Computed values

Calculations on Ga₅Bi₂AsSb₂ in I-4m2, no. 119 with DFT (LDA) yield a density of states within about 0.2 eV of the Fermi energy of 0.060 states/eV per atom.